DFT results

Q: What does DFT (r2SCAN) give for Ba2ReO3N in Cmcm?
A: The Re quadrupolar coupling constant CQ (absolute value) is 429 MHz, the position of the highest-frequency peak in the rhenium NQR spectrum is 115 MHz, the electric field gradient (EFG) Vzz at nitrogen nuclei is -2.54 ×10²¹ V/m², the N quadrupolar asymmetry parameter ηQ is 0.94, the N quadrupolar coupling constant CQ (absolute value) is 1.26 MHz and the position of the highest-frequency peak in the nitrogen NQR spectrum is 1.24 MHz.

Task: estimate the DFT (r2SCAN) result for YNi4Ge in Cmmm.
Answer: stiffness matrix element C44 54.8 GPa, stiffness matrix element C55 87.5 GPa and stiffness matrix element C66 64.0 GPa

Q: What does r²SCAN+rVV10 give for TcF6 in Pnma?
A: The energy separation between the spin-up and spin-down valence band maxima is 2.73 eV and the absolute difference between majority- and minority-spin CBM energies is 0.44 eV.

Task: estimate the r²SCAN+U result for YbMn(PO4)2 in P-1.
Answer: hole eff. mass (10° from [011]) 2.8 m0, hole effective mass at 17° from the a* axis 6.8 m0 and hole eff. mass (17° from [11−1]) 16 m0